First-principles data

r2SCAN+rVV10 run on GeAsSe (space group #52), Mn_{i} defect finished: distance between Mn and its nearest neighbor Se in the +2 charge state = 2.54 Å, distance between Mn and its nearest neighbor Se in the +1 charge state = 2.56 Å, distance between Mn and its nearest neighbor Se in the 0 charge state = 2.53 Å, distance between Mn and its nearest neighbor Se in the -1 charge state = 2.49 Å, distance between Mn and its nearest neighbor Se in the -3 charge state = 2.44 Å